Compound, Symmetry, Method, Remark, Bulk over shear modulus, Longitudinal sound speed [km/s], Transverse sound speed [km/s], Mean sound speed [km/s], Debye temperature [K], Minimum lattice thermal conductivity [W/(m K)]
Zr5Sn2C3, R-3m, r2SCAN meta-GGA, "metallic, and in good metals electrons carry most of the heat", 1.48, 6.33, 3.78, 4.18, 483, 1.2